Calculated properties

1. lone Mo ad-atom directly on GaN(10-10), with no layer in between: transition-state theory on PBEsol with r2SCAN+rVV10's prefactor (remark: the same calculation in r2SCAN+rVV10 missed its lab check on barriers; the adatom is metastable, as it's lower once it enters or rearranges the surface; assumes that the spin changes freely along the path) rate constant k_hop(25 °C) per path, second easiest direction 2.6e-27 s⁻¹, rate constant k_hop(100 °C) per path, second easiest direction 3e-19 s⁻¹, rate constant k_hop(250 °C) per path, second easiest direction 4.7e-10 s⁻¹, rate constant k_hop(400 °C) per path, second easiest direction 5.8e-05 s⁻¹
2. single adsorbed ruthenium atom on (110)-oriented copper strained 1.5% in biaxial tension: transition-state theory on PBEsol with r2SCAN+rVV10's prefactor (remark: not checked against measurements; the adatom is metastable, as it's lower once it enters or rearranges the surface) rate constant k_hop(25 °C) per path, second easiest direction 4.9e-23 s⁻¹, rate constant k_hop(100 °C) per path, second easiest direction 5.1e-16 s⁻¹, rate constant k_hop(250 °C) per path, second easiest direction 5e-08 s⁻¹, rate constant k_hop(400 °C) per path, second easiest direction 0.0014 s⁻¹